First-principles data

Compound; Case; Method; Remark; in-plane infrared intensity I_x + I_y per cell [km/mol]
α-cristobalite SiO2(101) with 4.9 single silanols per nm²; "band of the Hf-O stretch of OH bonded to Hf (the 3rd highest in wavenumber of 3 such; 2 modes per cell) at the reacting site before the step Hf-O-H* + ZrCl4 → Hf-O-ZrCl3* + HCl (earlier: HfCl4 binds at O-H and loses Cl as HCl, then H2O replaces the grafted group's Cl with OH, releasing HCl (three times)), 1.6 nm² cell"; PBEsol; "not checked against measurements; rough, from few k-points"; 400